BEEF-vdW run on PdCoB2 [P21/c], uniaxially strained by -2% along [010] finished: density of states N(E) averaged over approximately EF ± 0.4 eV = 0.444 states/eV per atom